{"compound": "gaseous ReBr4", "system": "name: rhenium tetrabromide", "method": "B2GP-PLYP-D3(BJ)//ωB97X-D3(BJ)", "remark": "not checked against measurements", "vertical ionization potential [eV]": 7.99, "IP_ad [eV]": 7.58, "EA_v [eV]": 2.66, "adiabatic electron affinity Eea [eV]": 3.31, "vertical photodetachment energy of the anion [eV]": 4.13}
{"compound": "SiCl3CH2SiCl2 + Cl⁻ channel of DEA to gaseous CH2(SiCl3)2", "system": "parent molecule: bis(trichlorosilyl)methane", "method": "ωB97M-V//ωB97X-D3(BJ)", "remark": "not checked against measurements", "0 K thermochemical limit for the reaction [eV]": 1.27}
{"compound": "Si(111), with one H on each top Si atom", "system": "etch step (*Si)SiHF2 + H2O(g) → *SiH + SiHF2(OH)(g) (H2O breaking the last Si-Si back bond), 1.15 nm² cell", "method": "rev-vdW-DF2//r2SCAN+rVV10", "remark": "r2SCAN+rVV10 missed its lab check on barriers", "E(TS) − E(adsorbed reactants) [eV]": 1.24, "saddle-point energy relative to the separated-reactant asymptote [eV]": 1.04, "Ea,rev (from adsorbed products) [eV]": 2.07, "overall reaction barrier, taken as the greatest climb from any state to a later one on the energy profile including desorption [eV]": 1.24}
{"compound": "gas-phase reaction Co(CO)2(NO)(OH2) → Co(CO)(NO)(OH2) + CO", "method": "a collision-limit estimate on PBE0-D3(BJ)", "remark": "not checked against measurements; the functionals disagree widely", "log10(k∞,max/s⁻¹) at 200 °C": 4.7, "log10(k∞,max/s⁻¹) at 300 °C": 7.1, "log10(k∞,max/s⁻¹) at 400 °C": 8.7}
{"compound": "amorphous InGaZnO_x (In/Ga/Zn molar ratio 3/2/1)", "system": "O atom (bonded to 4 In; 3.59 Å from the defect) at interstitial H (charge -1; as a hydroxyl; nearest metals Ga at 2.4 Å, In at 2.8 Å, In at 2.9 Å, In at 3.1 Å and Ga at 3.1 Å)", "method": "r2SCAN", "remark": "such values missed their lab check; a learned potential made the glass; metals trap two of the electrons, and in HSE06 such forms are almost never as stable as charge +1; includes a lasting rearrangement of the glass", "¹⁷O NMR quadrupolar coupling parameter C_Q [MHz]": 4.54, "asymmetry ηQ of the quadrupole coupling tensor": 0.32}
{"compound": "initially unpassivated copper (111) surface with chlorine adsorbed to an areal density of 6.1 atoms/nm²", "system": "removal of one surface atom as Cu(g), simulation cell with a 0.66 nm² cross-section parallel to the surface", "method": "rev-vdW-DF2//r2SCAN+rVV10", "remark": "not checked against measurements; an upper bound", "ΔE_rem (minimum over sites found, any ligands supplied by the surface) [eV]": 3.96}
{"compound": "amorphous InGaZnO_x (In/Ga/Zn molar ratio 1/1/4)", "system": "O atom (bonded to 1 In, 1 Ga and 1 Zn; 3.73 Å from the defect) at an O vacancy (charge 0; the missing O was bonded to 1 In, 1 Ga and 1 Zn; nearest metals In at 1.9 Å, Zn at 2.0 Å, Ga at 2.0 Å, Zn at 3.2 Å and Zn at 3.3 Å)", "method": "r2SCAN", "remark": "such values missed their lab check; a learned potential made the glass; it may ionize in a larger cell", "¹⁷O NMR quadrupolar coupling parameter C_Q [MHz]": 5.17, "asymmetry ηQ of the quadrupole coupling tensor": 0.57}
{"compound": "the reaction WO2F* → WOF* + O* on W(110)", "method": "rev-vdW-DF2", "length of the breaking W-O bond in the transition state [Å]": 3.09, "transition-state imaginary-mode wavenumber with immobile slab atoms, sign dropped [cm⁻¹]": 172, "total net Bader charge of the adsorbed species in the TS geometry [e]": -1.62, "ZPE correction to Ea,fwd [eV]": -0.01}
{"compound": "amorphous HfO2 with 6.7 OH per nm²", "system": "reaction C4H12NOSi* + H2 → C4H13NOSi + H* at a full inhibitor layer of bis(dimethylamino)dimethylsilane (bound by SiMe2(NMe2)2 + H* → SiC4H12N* + C2H7N; 1.7 per nm²), 1.19 nm² cell, gas at 10 Pa", "method": "transition-state theory on HSE06-D3(BJ)//r2SCAN+rVV10", "remark": "r2SCAN+rVV10 missed its lab check on layers' densities and losses; one patch of a glass that a learned potential made", "log10 of the net rate per site in s⁻¹ at 150 °C, ignoring competing reactions": -21.1, "log10 of the net rate per site in s⁻¹ at 250 °C, ignoring competing reactions": -15.4, "log10 of the net rate per site in s⁻¹ at 350 °C, ignoring competing reactions": -11.6, "log10 of the net rate per site in s⁻¹ at 450 °C, ignoring competing reactions": -8.9}
{"compound": "HBr-treated amorphous InGaZnO4 (bare before treatment, 1.7 HBr/nm² adsorbed)", "system": "reaction HBr(g) → HBr(surface, split or whole), simulation cell with a 1.16 nm² cross-section parallel to the surface", "method": "r2SCAN+rVV10", "remark": "not checked against measurements; a rebuilt layer, which a real surface needn't reach; one patch of a glass that a learned potential made", "average reaction energy from zero to this coverage [eV]": -2.59, "mean energy of reaction for raising the coverage from 0.9 per nm² to this value [eV]": -2.34}
{"compound": "hydroxyl-terminated α-Al2O3(0001) at a bridging OH coverage of 15.3 nm⁻²", "system": "Sn atom (in F3Sn; bonded to 3 F, and to 2 O of the surface) of reacted SnF4 (split into F3HOSn (with OH from the slab, on O) and F (on Al)), adsorbed at an areal density of 0.73/nm²", "method": "HSE06 ΔSCF on r2SCAN+rVV10 geometries", "remark": "not checked against measurements; other products may be lower; less sure, as electrons probably drifted into a level that the hole pulls down", "ΔEB(Sn 3d5/2) relative to Sn bound to 4 F in SnF4(g) [eV]": -3.97}
{"compound": "oxygen vacancy near the a-ZrO2/a-SiO2 interface", "system": "0.3 Å into the amorphous ZrO2 from interface 1, total charge +1, reaction: H in the O vacancy → the vacancy + H on a nearby anion", "method": "HSE06 + transition-state theory with a kT/h prefactor", "remark": "one path at one site in one model; may include a change elsewhere in the stack; not checked against measurements", "log10(k_forward [s⁻¹]), ZPE included, at 125 °C": -11.5, "log10(k_forward [s⁻¹]), ZPE included, at 400 °C": -1.3}
{"compound": "Ru(0001)-(2×2) with 0.25 ML of O in hcp sites", "system": "C atom (bonded to 3 H and C; 5.5 Å above the adsorbate-free surface's top heavy atom; one of 3 alike) of intact adsorbed Si(OEt)4, adsorbed at an areal density of 0.99/nm²", "method": "RPBE ΔSCF on r2SCAN+rVV10 geometries", "remark": "not checked against measurements; the hole is probably overscreened in this small cell; a charge-transfer final state, so the main line may lie higher", "core-level C 1s binding-energy shift (relative to C bonded to 3 H and C in gaseous Si(OEt)4, after adding the adsorbate-free surface's work function) [eV]": 0.85}
{"compound": "gas-phase dissociative ionization e⁻ + SnCl2(OEt) → SnCl(OEt)⁺ + Cl + 2 e⁻", "method": "r2SCAN-D4//ωB97X-D3(BJ)", "remark": "not checked against measurements", "0 K thermochemical limit for the reaction [eV]": 11.03}
{"compound": "substrate-free ZrO2 film 6 cation layers thick, cut parallel to the (001) plane of the monoclinic P21/c crystal", "system": "1 O_ads (peroxide)/27 Å² on each face", "method": "r2SCAN+rVV10", "remark": "not checked against measurements; the k-mesh can miss a band edge", "electron affinity E_vac − EC (bulk EC, avg. of both faces) [eV]": 3.42}
{"compound": "the reaction Al(N(CH3)2)* + H* → Al* + HN(CH3)2* on Al/Sc-terminated Al3Sc(111)", "method": "harmonic transition-state theory on optB88-vdW//rev-vdW-DF2", "remark": "the same calculation in rev-vdW-DF2 missed its lab check on barriers; the saddle is only one stage's, and another may be higher; a lower path, on which other bonds change too, may exist; DFT didn't follow the whole path", "log₁₀(k1/s⁻¹), forward step, per site with θ = 1 for each adsorbed reactant, T = 200 °C": -3.0, "log₁₀(k1/s⁻¹), forward step, per site with θ = 1 for each adsorbed reactant, T = 300 °C": -0.2, "log₁₀(k1/s⁻¹), forward step, per site with θ = 1 for each adsorbed reactant, T = 400 °C": 1.7, "log10 of the reverse rate constant in s⁻¹ at 300 °C, per site at unit coverages": 2.8}
{"compound": "monoclinic Bi5Cu4S10", "space_group": "C2/m, No. 12", "system": "relaxed using the r2SCAN functional, b the shortest axis and a the longest", "method": "HSE06 + Boltzmann transport with a constant mean free path", "remark": "not checked against measurements", "transverse Lorentz-force magnetoresistance Δρ/ρ (mean over three axes, B × MFP = 100 T nm) [%]": 3.4, "transverse Lorentz-force magnetoresistance Δρ/ρ (mean over three axes, B × MFP = 1000 T nm) [%]": 80, "orbital magnetoresistance with field parallel to current (average of three axes, B times mean free path = 100 T nm) [%]": 1.7, "orbital magnetoresistance with field parallel to current (average of three axes, B times mean free path = 1000 T nm) [%]": 27}
{"compound": "a free-standing (111) film of 5 cation layers cut from polar orthorhombic (Pca21) Hf0.5Zr0.5O2", "system": "polar axis c, Hf and Zr in alternate planes, 1×2 cell, with 3 × (F⁻ added on the positive face and O replaced by F on the negative face) per 91 Å² cell", "method": "PBEsol on r2SCAN+rVV10 geometries", "remark": "not checked against measurements", "ΔE_bulk of the parent phase relative to the m-phase (P21/c) [meV per cation]": 55.2, "ΔE_vac (P+ surface minus P− surface) [eV]": 0.53}
{"compound": "bare wurtzite ZnO(10-10)", "system": "reaction Zn(acnac)* + Hacnac(g) → Zn(acnac)2* + H* (on O) (acnac = 4-iminopent-2-en-2-olate) at a top Zn atom (originally bonded to 3 O), 1.34 nm² cell", "method": "rev-vdW-DF2//r2SCAN+rVV10", "remark": "not checked against measurements; a state may be metastable; crowded by its periodic images", "energy of reaction for ligand uptake [eV]": -1.63}
{"compound": "gaseous CoOCl2⁺", "system": "rearranged, cation of: dichlorooxocobalt", "method": "ωB97M-V//ωB97X-D3(BJ)", "2S+1 (ground state)": 5}
{"compound": "gas-phase dissociative ionization e⁻ + Hf(OMe)4(NCMe) → Hf(OMe)4⁺ + MeCN + 2 e⁻", "system": "NCMe: acetonitrile", "method": "ωB97M-V//ωB97X-D3(BJ)", "remark": "not checked against measurements", "0 K thermochemical limit for the reaction [eV]": 9.43}
{"compound": "GaN(11-20) surface without adsorbates", "system": "reaction Mg(C5H5)2(g) → MgC5H5* + C5H5* (dissociative adsorption; MgC5H5 goes to the Ga atom and C5H5 to the N atom) at two top atoms that surface each other across a trough (bare Ga and bare N), cell cross-section 1.14 nm² parallel to the surface", "method": "r2SCAN+rVV10", "remark": "crowded by its periodic images; the saddle covers only a later part of the step", "qB(reacting N, TS) [e]": -1.39, "qB(reacting Ga, TS) [e]": 1.53, "qB(reacting Mg, TS) [e]": 1.70}
{"compound": "the gas-phase dissociation AlH2(nPr)⁻ → AlH2 + nPr⁻", "method": "ωB97M-V//ωB97X-D3(BJ)", "remark": "not checked against measurements", "ΔE_diss(0 K) [eV]": 3.55}
{"compound": "α-quartz SiO2(0001) with 9.7 geminal silanols per nm²", "system": "etch step (*O)2SiF(OH) + H2O(g) → (*O)SiF(OH)2 + *OH (H2O breaking the Si-O back bond), 1.44 nm² cell", "method": "transition-state theory on HSE06-D3(BJ)//r2SCAN+rVV10", "remark": "r2SCAN+rVV10 missed its lab check on barriers; a higher saddle may lie on the way", "log10(rate/s⁻¹) per free site, from the gas at 1 Torr and 25 °C": -16.8, "log10(rate/s⁻¹) per free site, from the gas at 1 Torr and 250 °C": -8.8, "log10(rate/s⁻¹) per free site, from the gas at 1 Torr and 600 °C": -4.4, "log10 k_ads→TS (s⁻¹) at 25 °C, adsorbed state as reactant": -14.2, "log10 k_ads→TS (s⁻¹) at 250 °C, adsorbed state as reactant": -3.1, "log10 k_ads→TS (s⁻¹) at 600 °C, adsorbed state as reactant": 2.8}
{"compound": "an antiparallel bilayer of HfSe2 sliding from AbC AcB to AbC BaC stacking", "system": "under a vertical pressure of 2 GPa, sites lettered from the bottom, anions in capitals", "method": "optB86b-vdW", "remark": "not checked against measurements", "lattice constant set equal to that of the freestanding monolayer [Å]": 3.728, "change in the electrostatic potential step (top vacuum minus bottom vacuum) [mV]": -197.2, "half the magnitude of the change in 2D out-of-plane polarization on switching [pC/m]": 0.873, "2D elastic tensor component C11 of one layer [N/m]": 73.1, "2D elastic tensor component C12 of one layer [N/m]": 13.6}
{"compound": "parallel-plate capacitor of wurtzite-type Al0.67Sc0.33N(0001) with both Cu(111) plates grounded", "system": "tFE = 8 cation layers, ordered alloy (minority-cation zigzag chains), Cu (fcc) strained to the FE, abrupt interfaces, single domain", "method": "r2SCAN+rVV10", "remark": "not checked against measurements", "out-of-plane polarisation at the film centre normalised to the bulk value [%]": 99}
{"compound": "interstitial H in a non-crystalline In-Ga-Zn mixed oxide (In:Ga:Zn = 2:1:1 by moles of metal)", "system": "171-atom cell, configuration 8", "method": "HSE06 (relaxed in HSE06)", "remark": "a learned potential made the glass; not checked against measurements; the RPA puts such levels lower in energy", "(+1/-1) CTL below the CBM (minimum-energy site for each charge, hydridic H only at -1) [eV]": -1.08, "E_CBM − ε(+1/-1), each charge state in its own ground-state site [eV]": -0.62}
{"compound": "TaCl5 on the bare Y2O3(111) surface, bixbyite structure", "system": "adsorbed as the whole molecule, 0.52 per square nanometre", "method": "HSE06-D3//r2SCAN+rVV10", "remark": "not checked against measurements", "Ead (negative values indicate attraction to the surface) [eV]": -4.47}
{"compound": "beta-Ga2O3", "space_group": "C2/m", "system": "interstitial H, charge +1, no free-carrier scattering, averaged over directions", "method": "PBEsol (partly with r2SCAN force constants) + T-matrix and Boltzmann transport", "remark": "the same calculation in r2SCAN missed its lab check on dopants that give free carriers; the defect's scattering is probably a little low; rough, as an atom is too loosely held to be harmonic", "phonon thermal conductivity at 300 K and a defect density of 1 × 10¹⁷ cm⁻³ [W/m-K]": 17.0, "κ_lat(300 K) at a defect concentration of 1×10¹⁸ cm⁻³ [W/m-K]": 16.9, "phonon thermal conductivity at 300 K and a defect density of 1 × 10¹⁹ cm⁻³ [W/m-K]": 16.6, "κph (T = 300 K, N_def = 1 × 10²⁰ cm⁻³) [W/m-K]": 14.8, "300 K lattice thermal conductivity at a defect density of 1E21 cm-3 [W/m-K]": 10.0}
{"compound": "cubic Mo", "space_group": "Im-3m, No. 229", "system": "suspended (110)-oriented film, 2.9 nm in thickness,, 13 atomic planes, ordered array of 7.1 N adatoms per nm² on the upper surface", "method": "RPBE on rescaled r2SCAN geometries", "remark": "this method missed its lab check on elements' work functions", "(Φ_top + Φ_bottom)/2 [eV]": 4.86}
{"compound": "Ta2Si", "space_group": "I4/mcm", "method": "RPBE + defect scattering theory", "remark": "not checked against measurements; this defect holds the excess only above a site fraction of about 2e-05 at 400 °C; spin-orbit coupling would change it", "Δρ0 per at.% excess Ta, Ta_Si antisite-compensated, dilute limit [micro-ohm cm]": 60.5}
{"compound": "Al3Y (amorphous)", "system": "rapidly cooled from the melt, vibrations excluded", "method": "PBEsol + Kubo-Greenwood", "remark": "the same calculation in r2SCAN missed its lab check on glasses; a learned potential made the glass", "electrical resistivity in the T → 0 limit [micro-ohm cm]": 127}